First-principles data

Calculations on the Σ5 (310)[001] symmetric tilt grain boundary in bcc Mo (pulled along its normal at 0 K with the lateral lattice held, 26-site bicrystal 3.2 Å across at its narrowest with boundaries 13 Å apart) with DFT-r2SCAN (remark: not checked against measurements) yield a change in the ideal tensile strength from the perfect crystal's (that being pulled the same way in its smallest cell) of -18.3 %.
With transition-state theory on r2SCAN+rVV10, we obtain for (cyclopentadienyl)trimethoxohafnium adsorbed on β-Si3N4(0001) surface terminated with 6.0 OH nm⁻² and 6.0 NH nm⁻² (1.50 nm² surface unit cell, gas-phase pressure of 10 Pa) (remark: not checked against measurements; the slab has a lower form) a log10(equilibrium coverage) of the molecularly adsorbed species at 250 °C, as a fraction of sites and with reactions neglected of -6.2.
With transition-state theory on r2SCAN+rVV10, we obtain for the reaction O-H* + HfCl4 → O-HfCl3* + HCl at a full inhibitor layer of butanethiol (bound by BuSH + OH* → C4H9S* + H2O; 5.2 per nm²) on amorphous InGaZnO4 with 6.9 OH per 100 Å² of surface (1.16 nm² surface unit cell, gas-phase pressure of 10 Pa) (remark: not checked against measurements; a higher saddle may lie on the way; from a constrained structure, not a true saddle; one patch of a glass that a learned potential made; the slab has a lower form; the true top may be higher; with estimated vibrations) a log10 of the site-normalised net rate (s⁻¹) at 150 °C, parallel reactions not considered of -9.1, a log10 of the site-normalised net rate (s⁻¹) at 250 °C, parallel reactions not considered of -7.7 and a log10 of the site-normalised net rate (s⁻¹) at 350 °C, parallel reactions not considered of -6.8.
Calculations on an O dangling bond (backed by one Si) near the interface of SiO2 on Si(001) (model 2) (3.8 Å into the amorphous SiO2 from interface 2) with DFT-HSE06 (remark: one site in one model) yield an integrated spin density in charge state 0 of 1 μ_B, a shortest bond length of the O atom, to Si, charge state 0 of 1.655 Å, an IAO charge on the oxygen atom (q = 0) of -0.50 e and a largest atomic Hirshfeld spin population, on O, charge state 0 of 0.86 μ_B.